1. gaseous HfCl(NMe2)2, name: chlorobis(dimethylamido)hafnium: ωB97M-V//ωB97X-D3(BJ) ΔE_relax (cation, neutral geometry → cation geometry) -0.21 eV, change in anion energy upon geometry optimization from the neutral structure -0.08 eV
2. gaseous Ga(OH)2, name: dihydroxogallium: ωB97M-V//ωB97X-D3(BJ) ΔE_relax (cation, neutral geometry → cation geometry) -1.05 eV, change in anion energy upon geometry optimization from the neutral structure -0.48 eV
3. gaseous AlMe3(AsH3), name: (arsine)trimethylaluminium: ωB97M-V//ωB97X-D3(BJ) ΔE_relax (cation, neutral geometry → cation geometry) -0.96 eV
4. gaseous CuCl(vtms), name: chloro(vinyltrimethylsilane)copper: ωB97M-V//ωB97X-D3(BJ) ΔE for cation relaxation from the neutral equilibrium structure to a rearranged structure -0.44 eV, change in anion energy upon geometry optimization from the neutral structure -0.37 eV
5. gaseous RuCp(SiH3)(CO)2, name: dicarbonyl(cyclopentadienyl)(silyl)ruthenium: ωB97M-V//ωB97X-D3(BJ) ΔE_relax (cation, neutral geometry → cation geometry) -0.62 eV
6. gaseous Cr(OH), name: hydroxochromium: ωB97M-V//ωB97X-D3(BJ) ΔE_relax (cation, neutral geometry → cation geometry) -0.11 eV, change in anion energy upon geometry optimization from the neutral structure -0.03 eV
7. gaseous ZrCl(OEt), name: chloro(ethoxo)zirconium: ωB97M-V//ωB97X-D3(BJ) (remark: a ground state's spin is unsure; not a one-electron transition, so may not be a spectrum's first strong band) ΔE_relax (cation, neutral geometry → cation geometry) -0.32 eV
8. gaseous Ti(CF3)Cl3, name: trichloro(trifluoromethyl)titanium: ωB97M-V//ωB97X-D3(BJ) ΔE for cation relaxation from the neutral equilibrium structure to a rearranged structure -1.15 eV, change in anion energy upon geometry optimization from the neutral structure -0.57 eV
9. gaseous tBuBr, name: tert-butyl bromide: ωB97M-V//ωB97X-D3(BJ) ΔE for relaxation of the cation from the neutral geometry to a weakly bound fragment complex -0.37 eV
10. gaseous MoCpBr, name: bromo(cyclopentadienyl)molybdenum: ωB97M-V//ωB97X-D3(BJ) ΔE_relax (cation, neutral geometry → cation geometry) -0.23 eV, change in anion energy upon geometry optimization from the neutral structure -0.03 eV
11. gaseous Al(MeCp)Me2, name: dimethyl(methylcyclopentadienyl)aluminium: ωB97M-V//ωB97X-D3(BJ) ΔE_relax (cation, neutral geometry → cation geometry) -0.29 eV
12. gaseous GaF3(PMe3), name: trifluoro(trimethylphosphine)gallium: ωB97M-V//ωB97X-D3(BJ) ΔE for relaxation of the cation from the neutral geometry to a weakly bound fragment complex -1.46 eV